Computed values

2H-WS₂ (space group P63/mmc) doped with 2.3×10²¹ cm⁻³ fluorine occupying 6.25% of the sulfur sites, bulk, supercell with neutral dopants, fixed undoped r2SCAN+rVV10 lattice, Wyckoff site symmetry m, spin-orbit coupling omitted
functional: LAK on r²SCAN+rVV10 geometries
remark: not checked against measurements; another form is close in energy, and other methods may prefer it
share of the conduction band edge on F: 2.0 %
spin splitting of the conduction band edge (minority minus majority): -0.024 eV